crystal & space group & system & functional & result \\
\hline
BaCa$_4$Cu$_2$N$_4$ & P4/ncc & temperature: 300 K & r2SCAN & lattice thermal conductivity along the a axis 3.5 W/(m K); lattice contribution to the b-axis thermal conductivity 3.5 W/(m K); κ$_L$,c 4.6 W/(m K) \\
Zr$_2$Cu$_2$In & P4$_2$/mnm & - & r2SCAN & rms atomic displacement of zirconium per Cartesian direction at 0 K 0.037 Å; rms atomic displacement of copper per Cartesian direction at 0 K 0.042 Å; rms atomic displacement of indium per Cartesian direction at 0 K 0.037 Å \\